Simulation summary

With r2SCAN with spin–orbit coupling, we obtain for Sc₂MnCo₂ (#71) a spin magnetization of 0.60 T.